{"formula": "Pca2_1 Hf0.5Zr0.5O2 (110) slab in vacuum (8 cation layers)", "case": "polar axis c, Hf and Zr in alternate planes, with 1 × (O replaced by 2 Cl) on each face per 37 Å² cell", "xc": "r²SCAN+rVV10", "remark": "not checked against measurements", "change from the bulk in the spacing between cation layers 1 and 2 (counted from the surface, mean of both faces) [%]": -3.8, "change from the bulk in the spacing between cation layers 2 and 3 (counted from the surface, mean of both faces) [%]": 1.4, "change from the bulk in the spacing between cation layers 3 and 4 (counted from the surface, mean of both faces) [%]": 0.1, "change from the bulk in the spacing between cation layers 4 and 5 (counted from the surface, mean of both faces) [%]": -0.1}
{"formula": "Pca2_1 ZrO2 (011) slab in vacuum (8 cation layers)", "case": "polar axis c, with 1 × (O replaced by N on the positive face and H⁺ added on the negative face) per 38 Å² cell", "xc": "r²SCAN+rVV10", "remark": "not checked against measurements", "change from the bulk in the spacing between cation layers 1 and 2 (counted from the polarization's positive face) [%]": -28.5, "change from the bulk in the spacing between cation layers 2 and 3 (counted from the polarization's positive face) [%]": 12.7, "change from the bulk in the spacing between cation layers 3 and 4 (counted from the polarization's positive face) [%]": -3.7, "change from the bulk in the spacing between cation layers 4 and 5 (counted from the polarization's positive face) [%]": 2.8, "change from the bulk in the spacing between cation layers 5 and 6 (counted from the polarization's positive face) [%]": -2.5, "change from the bulk in the spacing between cation layers 6 and 7 (counted from the polarization's positive face) [%]": 4.8}